HSE06 hybrid DFT predicts that a neutral tin vacancy (V_Sn) (next to 3 Ge and 1 Sn) in Sn2SiGe3 in No. 1 (24-atom supercell, referenced to the pure elements) (remark: doubtful: it includes the strain energy of another functional's geometry) has a ΔE_f of 2.3 eV.
DFT (PBEsol) predicts that neutral copper on the lanthanum site (Cu_La) in La2Ir3CuP4 in No. 115 (30-atom supercell, referenced to the pure elements) has a ΔE_f of 5.0 eV.
r2SCAN meta-GGA gives a neutral tin vacancy (V_Sn) (next to 3 Si and 1 Sn) in Sn2Si5 in No. 12 (tin-rich, 42 atoms/cell) (remark: doubtful) a ΔE_f of 3.1 eV.
HSE06 hybrid DFT predicts that neutral gold on the germanium site (Au_Ge) in SrAu3Ge in No. 12 (30-atom supercell, referenced to the pure elements) (remark: doubtful: it includes the strain energy of another functional's geometry) has a ΔE_f of 0.5 eV.
r2SCAN meta-GGA predicts that a neutral scandium vacancy (V_Sc) (4-fold site) in YSc2Zn in No. 99 (32-atom supercell, referenced to the pure elements) has a ΔE_f of 2.0 eV.
r2SCAN+rVV10 predicts that neutral interstitial nickel (Ni_i) in Ba2La2NiTe2O12 in No. 148 (38-atom supercell, referenced to the pure elements) (remark: doubtful: it includes the strain energy of another functional's geometry) has a ΔE_f of 3.5 eV.
r2SCAN meta-GGA predicts that a neutral iridium vacancy (V_Ir) (next to 4 Ir and 6 Zn) in SrIr5Zn7 in No. 5 (26-atom supercell, referenced to the pure elements) has a ΔE_f of 1.3 eV.
DFT (PBEsol) gives a neutral zinc vacancy (V_Zn) (next to 4 S) in Cd3Zn3S4Se2 in No. 115 (24-atom supercell, referenced to the pure elements) (remark: doubtful) a ΔE_f of 4.0 eV.
r2SCAN+SOC predicts that a neutral carbon interstitial (C_i) in YGa6Al in No. 123 (64-atom supercell, referenced to the pure elements) (remark: doubtful: it includes the strain energy of another functional's geometry) has a ΔE_f of 1.5 eV.
r2SCAN meta-GGA predicts that a neutral Co vacancy (site 3 of 4) in Mn4Co8GaSi3 in R-3m (48-atom cell, from the pure elements) has a ΔE_f of 1.4 eV.
DFT (PBEsol) gives neutral interstitial gallium (Ga_i) in Ba6GaSb2 in No. 157 (27-atom supercell, referenced to the pure elements) a ΔE_f of -0.4 eV.
OFR2 gives a neutral neptunium vacancy (V_Np) in NpB2 in No. 191 (boron-rich, 24 atoms/cell) (remark: doubtful: it includes the strain energy of another functional's geometry) a ΔE_f of 2.5 eV.
DFT (PBEsol) gives a neutral N vacancy (next to 4 Ga) in Ga3BN2P2 in P3m1 (32-atom cell, from the pure elements) a ΔE_f of 2.0 eV.
DFT (PBEsol) gives a neutral scandium vacancy (V_Sc) in ScZn2 in No. 191 (scandium-rich, 36 atoms/cell) a ΔE_f of 2.7 eV.
r2SCAN+D3(BJ)-ATM gives neutral tin on the germanium site (Sn_Ge) (site 2 of 2) in ordered Sn0.5Ge0.2Si0.3 in No. 44 (30-atom supercell, referenced to the pure elements) (remark: doubtful: it includes the strain energy of another functional's geometry) a ΔE_f of 0.0 eV.
optPBE-vdW gives neutral silver on the scandium site (Ag_Sc) (next to 4 Ag and 9 Sc) in Sc4RuAg in No. 123 (24-atom supercell, referenced to the pure elements) (remark: doubtful: it includes the strain energy of another functional's geometry) a ΔE_f of -0.2 eV.
DFT (PBEsol) predicts that neutral titanium on the aluminum site (Ti_Al) (next to 6 Al, 3 Nb and 3 Ti) in Ti5NbAl2C4 in No. 156 (48-atom supercell, referenced to the pure elements) has a ΔE_f of 1.2 eV.
HSE06 hybrid DFT predicts that a neutral oxygen interstitial (O_i) in NbCo4Ag in No. 216 (24-atom supercell, referenced to the pure elements) (remark: doubtful: it includes the strain energy of another functional's geometry) has a ΔE_f of -1.0 eV.
vdW-DF-cx gives a neutral Ru-on-Al antisite in RuRhAlSi in F-43m (32-atom cell, from the pure elements) (remark: doubtful: it includes the strain energy of another functional's geometry) a ΔE_f of 3.4 eV.
rev-vdW-DF2 gives a neutral rubidium vacancy (V_Rb) (12-fold site) in Rb5H3Cl2 in No. 12 (30-atom supercell, referenced to the pure elements) (remark: doubtful: it includes the strain energy of another functional's geometry) a ΔE_f of 2.9 eV.
r2SCAN meta-GGA predicts that neutral nickel on the aluminum site (Ni_Al) (9-fold site) in La3NiAl5 in No. 157 (27-atom supercell, referenced to the pure elements) has a ΔE_f of 0.1 eV.
HSE06 hybrid DFT gives a neutral La vacancy in La2TeH4 in R-3m (49-atom cell, from the pure elements) (remark: doubtful: it includes the strain energy of another functional's geometry) a ΔE_f of 9.6 eV.
PET-OMAD-S+D3(BJ) (machine-learned potential) gives a neutral potassium vacancy (V_K) in RbKSe5 in No. 8 (28-atom supercell, referenced to the pure elements) a ΔE_f of 2.9 eV.
DFT-LDA gives neutral antimony on the silver site (Sb_Ag) in AgIn3Sb2Te2 in No. 115 (32-atom supercell, referenced to the pure elements) (remark: doubtful: it includes the strain energy of another functional's geometry) a ΔE_f of 1.6 eV.
r2SCAN meta-GGA predicts that a neutral indium vacancy (V_In) (site 4 of 5) in ScIn5N6 in No. 156 (36-atom supercell, referenced to the pure elements) has a ΔE_f of 6.4 eV.
r2SCAN+rVV10 predicts that a neutral fluorine vacancy (V_F) (3-fold site) in BaLaF5 in No. 15 (28-atom supercell, referenced to the pure elements) (remark: doubtful: it includes the strain energy of another functional's geometry) has a ΔE_f of 6.7 eV.
DFT (PBEsol) gives a neutral indium vacancy (V_In) in InAlAsSb in No. 31 (32-atom supercell, referenced to the pure elements) a ΔE_f of 3.1 eV.
DFT (PBEsol) predicts that neutral magnesium on the cadmium site (Mg_Cd) (site 2 of 2) in Mg3Cd2HgTe6 in No. 8 (36-atom supercell, referenced to the pure elements) has a ΔE_f of -0.9 eV.
r2SCAN meta-GGA predicts that a neutral indium vacancy (V_In) (site 4 of 4) in In4Al3P7 in No. 160 (42-atom supercell, referenced to the pure elements) has a ΔE_f of 4.4 eV.
DFT (PBEsol) gives a neutral Ag-on-Sn antisite (site 1 of 3) in Sr2Ir3AgSn4 in P-4m2 (30-atom cell, from the pure elements) a ΔE_f of 1.5 eV.
HSE06 hybrid DFT predicts that a neutral sulfur vacancy (V_S) (site 4 of 6) in MgCdZn4S6 in No. 156 (36-atom supercell, referenced to the pure elements) has a ΔE_f of 4.2 eV.
r2SCAN+rVV10 predicts that a neutral lithium interstitial (Li_i) in Si5C3 in No. 156 (silicon-rich, 32 atoms/cell) (remark: doubtful: it includes the strain energy of another functional's geometry) has a ΔE_f of 0.6 eV.